Crystal  Method  log₁₀(p/cm⁻³)  Decimal logarithm of the compensation charge density in cm⁻³  log₁₀ of the solubility C_sol in cm⁻³  μ − μ_sat [eV]
Na-doped SnSe (10^19.5 cm⁻³) grown at 500 °C with an anion share of 1  Ours   (r²SCAN)  20.04  14.08  20.38  -0.228